Q: What does transition-state theory on rev-vdW-DF2//r2SCAN+rVV10 give for the reaction O-H* + HfCpCl3 → O-Hf(C5H5)Cl2* + HCl (HfCpCl3 = trichloro(cyclopentadienyl)hafnium) at a full inhibitor layer of bis(dimethylamino)dimethylsilane (bound by SiMe2(NMe2)2 + H* → SiC4H12N* + C2H7N; 1.7 per nm²) on amorphous HfO₂ surface with an OH density of 6.7 nm⁻² (surface cell area 1.19 nm², p = 10 Pa) (remark: not checked against measurements; from a constrained structure, not a true saddle; one patch of a glass that a learned potential made; with estimated vibrations)?
A: The log10(net TOF / s⁻¹) at 150 °C, without competing reactions is -10.5, the log10(net TOF / s⁻¹) at 250 °C, without competing reactions is -8.4 and the log10(net TOF / s⁻¹) at 350 °C, without competing reactions is -7.0.

Task: estimate the transition-state theory on HSE06-D3(BJ)//r2SCAN+rVV10 result for the reaction Cl* + AsH3 → AsH2* + HCl on Si0.5Ge0.5(100)-(2×1), with one Cl on each dimer atom (1.22 nm² cell, gas at 10 Pa) (remark: r2SCAN+rVV10 missed its lab check on sticking probabilities; one random arrangement of the alloy).
Answer: log10(net TOF / s⁻¹) at 150 °C, without competing reactions -7.4, log10(net TOF / s⁻¹) at 250 °C, without competing reactions -5.7, log10(net TOF / s⁻¹) at 350 °C, without competing reactions -4.6 and log10(net TOF / s⁻¹) at 450 °C, without competing reactions -3.8

Task: estimate the transition-state theory on ωB97M-V//r2SCAN+rVV10 result for the reaction O-[C3H9Si]* + GaCl3 → O-GaCl2* + [C3H9Si]Cl at a full inhibitor layer of (dimethylamino)trimethylsilane (bound by SiMe3(NMe2) + H* → SiC3H9* + C2H7N; 2.7 per nm²), less one molecule per cell, on amorphous Al₂O₃ surface with an OH density of 7.2 nm⁻² (surface cell area 1.11 nm², p = 10 Pa) (remark: not checked against measurements; one patch of a glass that a learned potential made; the slab has a lower form; with estimated vibrations).
Answer: log10(net TOF / s⁻¹) at 150 °C, without competing reactions -11.0, log10(net TOF / s⁻¹) at 250 °C, without competing reactions -6.4 and log10(net TOF / s⁻¹) at 350 °C, without competing reactions -3.3

Task: estimate the transition-state theory on HSE06-D3(BJ)//r2SCAN+rVV10 result for the reaction O-H* + AlMe2(OiPr) → O-AlMe(OiPr)* + CH4 (AlMe2(OiPr) = isopropoxodimethylaluminium) on amorphous SiO₂ surface with an OH density of 4.1 nm⁻² (surface cell area 1.45 nm², p = 10 Pa) (remark: r2SCAN+rVV10 missed its lab check on sticking probabilities; one patch of a glass that a learned potential made; the adsorbed and transition states count from slightly different forms of the surface; the slab has a lower form; with estimated vibrations).
Answer: log10(net TOF / s⁻¹) at 150 °C, without competing reactions 4.1, log10(net TOF / s⁻¹) at 250 °C, without competing reactions 4.3, log10(net TOF / s⁻¹) at 350 °C, without competing reactions 4.2 and log10(net TOF / s⁻¹) at 450 °C, without competing reactions 3.8

Task: estimate the transition-state theory on rev-vdW-DF2//r2SCAN+rVV10 result for the reaction aniline → C6H6N* + H* (by C-H scission) on Ru(0001) with 1 ML of H in fcc hollow sites (surface cell area 1.01 nm², p = 10 Pa) (remark: this method missed its lab check on sticking probabilities; assumes that the H is carried off; with estimated vibrations).
Answer: log10(net TOF / s⁻¹) at 150 °C, without competing reactions -16.7, log10(net TOF / s⁻¹) at 250 °C, without competing reactions -13.5, log10(net TOF / s⁻¹) at 350 °C, without competing reactions -11.4 and log10(net TOF / s⁻¹) at 450 °C, without competing reactions -9.8

Task: estimate the transition-state theory on HSE06-D3(BJ)//r2SCAN+rVV10 result for the reaction Mo(cht)(CO)3 → Mo(cht)(CO)2* + CO (Mo(cht)(CO)3 = tricarbonyl(cycloheptatriene)molybdenum) at a full inhibitor layer of acetylacetone (enol) (bound by Hacac + NH2* → C5H7O2* + NH3; 3.4 per nm²), less one molecule per cell, on a-Si₃N₄ with 4.3 NH₂/nm² and 4.3 NH/nm² (surface cell area 1.16 nm², p = 10 Pa) (remark: not checked against measurements; from a constrained structure, not a true saddle; its edge-sharing tetrahedra may be unusually reactive; one patch of a glass that a learned potential made; the separated products may be too high; the slab has a lower form; with estimated vibrations).
Answer: log10(net TOF / s⁻¹) at 150 °C, without competing reactions -31.0, log10(net TOF / s⁻¹) at 250 °C, without competing reactions -25.4 and log10(net TOF / s⁻¹) at 350 °C, without competing reactions -21.6

Task: estimate the transition-state theory on rev-vdW-DF2//r2SCAN+rVV10 result for the reaction MoCp2H2 → MoH(C5H5)2* + H* (MoCp2H2 = bis(cyclopentadienyl)dihydridomolybdenum) on OH-terminated a-MoO₃ (4.1 OH/nm²) as a model for molybdenum native oxide (surface cell area 1.46 nm², p = 10 Pa) (remark: this method missed its lab check on sticking probabilities; one patch of a glass that a learned potential made; the path was followed in a higher electronic state; the product can fall back, so it assumes a further step that takes 1 s; with estimated vibrations).
Answer: log10(net TOF / s⁻¹) at 150 °C, without competing reactions -8.4, log10(net TOF / s⁻¹) at 250 °C, without competing reactions -7.2, log10(net TOF / s⁻¹) at 350 °C, without competing reactions -8.1 and log10(net TOF / s⁻¹) at 450 °C, without competing reactions -8.9

Task: estimate the transition-state theory on rev-vdW-DF2//r2SCAN+rVV10 result for the reaction O-H* + SiMe2(NMe2)2 → O-SiMe2(NMe2)* + HNMe2 (SiMe2(NMe2)2 = bis(dimethylamino)dimethylsilane) on disordered RuO₂ on Ru(0001) with an OH density of 3.8 nm⁻² (ruthenium native-oxide model) (surface cell area 1.57 nm², p = 10 Pa) (remark: this method missed its lab check on sticking probabilities; a higher saddle may lie on the way; includes a change of the surface's moments; includes a rearrangement of the surface; its electronic state is in doubt; one patch of a glass that a learned potential made; with estimated vibrations).
Answer: log10(net TOF / s⁻¹) at 150 °C, without competing reactions 4.1, log10(net TOF / s⁻¹) at 250 °C, without competing reactions 3.2, log10(net TOF / s⁻¹) at 350 °C, without competing reactions 2.4 and log10(net TOF / s⁻¹) at 450 °C, without competing reactions 1.9

Q: What does transition-state theory on rev-vdW-DF2//r2SCAN+rVV10 give for the reaction HfCl4 → HfCl3* + Cl* at a full inhibitor layer of aniline (bound by aniline → C6H6N* + ½ H2; 4.5 per nm²), less one molecule per cell, on clean TiN (100) facet (surface cell area 1.78 nm², p = 10 Pa) (remark: not checked against measurements; from a constrained structure, not a true saddle; the top may be a constrained point on the way into the layer; with estimated vibrations)?
A: The log10(net TOF / s⁻¹) at 150 °C, without competing reactions is -0.8, the log10(net TOF / s⁻¹) at 250 °C, without competing reactions is -0.6 and the log10(net TOF / s⁻¹) at 350 °C, without competing reactions is -0.4.

Q: What does transition-state theory on ωB97M-V//r2SCAN+rVV10 give for the reaction O-H* + HfCl4 → O-HfCl3* + HCl at a full inhibitor layer of butanethiol (bound by BuSH + OH* → C4H9S* + H2O; 3.0 per nm²), less one molecule per cell, on hydroxylated monoclinic ZrO₂ (1̄11) surface with a bridging OH density of 4.5 nm⁻² (surface cell area 1.33 nm², p = 10 Pa) (remark: not checked against measurements; from a constrained structure, not a true saddle; the products lie above the transition state; with estimated vibrations)?
A: The log10(net TOF / s⁻¹) at 150 °C, without competing reactions is -0.5, the log10(net TOF / s⁻¹) at 250 °C, without competing reactions is 2.6 and the log10(net TOF / s⁻¹) at 350 °C, without competing reactions is 4.0.

Task: estimate the transition-state theory on HSE06-D3(BJ)//r2SCAN+rVV10 result for the reaction O-H* + Ru(EtCp)(NC4H4) → O-Ru(NC4H4)* + EtCpH (Ru(EtCp)(NC4H4) = (ethylcyclopentadienyl)(pyrrolyl)ruthenium) on amorphous TiO2 with 4.1 OH per nm² (1.46 nm² cell, gas at 10 Pa) (remark: r2SCAN+rVV10 missed its lab check on sticking probabilities; one patch of a glass that a learned potential made; other bonds change too; the product can fall back, so it assumes a further step that takes 1 s; the saddle may be that of another motion; with estimated vibrations).
Answer: log10(net TOF / s⁻¹) at 150 °C, without competing reactions -22.7, log10(net TOF / s⁻¹) at 250 °C, without competing reactions -18.3, log10(net TOF / s⁻¹) at 350 °C, without competing reactions -15.9 and log10(net TOF / s⁻¹) at 450 °C, without competing reactions -15.6

Task: estimate the transition-state theory on r2SCAN+rVV10 result for the reaction AlMe2(OiPr) → AlC4H10O* + CH3* (AlMe2(OiPr) = isopropoxodimethylaluminium) at a full inhibitor layer of bis(dimethylamino)dimethylsilane (bound by SiMe2(NMe2)2 → SiC4H12N* + C2H6N*; 1.3 per nm²), less one molecule per cell, on clean W(110) (surface cell area 1.48 nm², p = 10 Pa) (remark: not checked against measurements; the product can fall back, so it assumes a further step that takes 1 s; with estimated vibrations).
Answer: log10(net TOF / s⁻¹) at 150 °C, without competing reactions 3.6, log10(net TOF / s⁻¹) at 250 °C, without competing reactions 3.0 and log10(net TOF / s⁻¹) at 350 °C, without competing reactions 2.5

Task: estimate the transition-state theory on optB88-vdW//r2SCAN+rVV10 result for the reaction HfCp(NMe2)3 → Hf(C5H5)(NMe2)2* + NMe2* (HfCp(NMe2)3 = (cyclopentadienyl)tris(dimethylamido)hafnium) at a full inhibitor layer of trichloro(propyl)silane (bound by Si(nPr)Cl3 → SiC3H7Cl2* + Cl*; 2.0 per nm²) on bare Cu(111) (1.48 nm² cell, gas at 10 Pa) (remark: not checked against measurements; a product has no bond to the surface, and might desorb; an unconfirmed saddle; other bonds change too; the inhibitors move aside, over an unknown barrier; the product can fall back, so it assumes a further step that takes 1 s; with estimated vibrations).
Answer: log10(net TOF / s⁻¹) at 150 °C, without competing reactions -12.0, log10(net TOF / s⁻¹) at 250 °C, without competing reactions -12.8 and log10(net TOF / s⁻¹) at 350 °C, without competing reactions -13.5

Task: estimate the transition-state theory on rev-vdW-DF2//r2SCAN+rVV10 result for the reaction [C4H9S]* + Ru(tmm)(CO)3 → [C4H9S]Ru(tmm)(CO)2* + CO (Ru(tmm)(CO)3 = tricarbonyl(trimethylenemethane)ruthenium) at a full inhibitor layer of butanethiol (bound by BuSH + OH* → C4H9S* + H2O; 5.2 per nm²), less one molecule per cell, on amorphous InGaZnO₄ surface with an OH density of 6.9 nm⁻² (surface cell area 1.16 nm², p = 10 Pa) (remark: not checked against measurements; an unconfirmed saddle; one patch of a glass that a learned potential made; the separated products may be too high; the slab has a lower form; with estimated vibrations).
Answer: log10(net TOF / s⁻¹) at 150 °C, without competing reactions -24.3, log10(net TOF / s⁻¹) at 250 °C, without competing reactions -19.8 and log10(net TOF / s⁻¹) at 350 °C, without competing reactions -16.7

Task: estimate the transition-state theory on r2SCAN+rVV10 result for the reaction O-H* + Ru(tmm)(CO)3 → O-Ru(CO)3(tmm·H)* (Ru(tmm)(CO)3 = tricarbonyl(trimethylenemethane)ruthenium) at a full inhibitor layer of (dimethylamino)trimethylsilane (bound by SiMe3(NMe2) + H* → SiC3H9* + C2H7N; 2.5 per nm²), less one molecule per cell, on a-Si₂N₂O (NH₂: 1.7 nm⁻², OH: 3.4 nm⁻², NH: 3.4 nm⁻²) (surface cell area 1.18 nm², p = 10 Pa) (remark: not checked against measurements; its edge-sharing tetrahedra may be unusually reactive; one patch of a glass that a learned potential made; the product can fall back, so it assumes a further step that takes 1 s; the slab has a lower form; with estimated vibrations).
Answer: log10(net TOF / s⁻¹) at 150 °C, without competing reactions -20.8, log10(net TOF / s⁻¹) at 250 °C, without competing reactions -19.4 and log10(net TOF / s⁻¹) at 350 °C, without competing reactions -18.5